When amorphous Sn₀.₆₆Si₀.₂Mg₀.₁₄Ox is calculated with r2SCAN+rVV10 (remark: a learned potential made the glass), the density is 5.34 g/cc.
We ran r2SCAN+rVV10 on amorphous Ge–As–Te (50 at.% Ge, 12 at.% As and 38 at.% Te) (remark: a learned potential made the glass) and found that its density is 5.39 g/cc.
When amorphous zirconium barium oxynitride (Zr₀.₇₅Ba₀.₂₅O₁.₄₃N₀.₂₁₄) is calculated with r2SCAN+rVV10 (remark: a learned potential made the glass), the density is 5.41 g/cc.
When amorphous Si₀.₅₉Ba₀.₂₈Mg₀.₁₃Ox is calculated with r2SCAN+rVV10 (remark: a learned potential made the glass), the density is 3.57 g/cc.